* interstitial H in the subsurface of Co/Si-terminated CoSi$_{2}$(110), H coverage 9.9 atoms/nm² (8 per cell), most weakly bound atom at its most stable subsurface site within 2.15 Å of the surface, the rest staying adsorbed: rev-vdW-DF2 lowest of the three vibrational frequencies of H (host atoms fixed) 548 cm-1, H vib. freq. (fixed host, 2nd highest of 3 modes) 772 cm-1, H vibrational frequency (highest of three modes, frozen lattice) 1430 cm-1
* one additional H atom incorporated in an amorphous Ta$_{50}$C$_{25}$N$_{25}$ matrix, in one simulation cell, at the energetically most favorable site, 1.91, 2.01 and 2.02 Å from neighboring Ta atoms: r²SCAN (remark: a learned potential made the glass) lowest of the three H vibrational frequencies with host atoms fixed 901 cm-1, intermediate of the three vibrational eigenfrequencies of the H atom in a static host 1156 cm-1, H vibrational frequency (frozen host, highest of three modes) 1471 cm-1
* atomic H on the Mo/Si-terminated tetragonal MoSi2(110) surface, adsorbate density 9.3 H nm⁻² (5/cell), lowest-energy position of the weakest-bound atom, remaining adsorbates on the surface: rev-vdW-DF2 (remark: metastable, as a structure with two adatoms bonded lies lower) lowest of the three vibrational frequencies of H (host atoms fixed) 563 cm-1, H vib. freq. (fixed host, 2nd highest of 3 modes) 843 cm-1, H vibrational frequency (highest of three modes, frozen lattice) 1499 cm-1
* H at the transition state for diffusion into the stepped Rh(211) surface, 1.4 H/nm², most stable surface site ↔ most stable subsurface site within the top 2.15 Å: rev-vdW-DF2 smaller of the two hydrogen normal-mode frequencies transverse to the reaction path with the host immobilized 1488 cm-1, frozen-host vibration frequency of the hydrogen atom for the harder of its two modes transverse to the path 1521 cm-1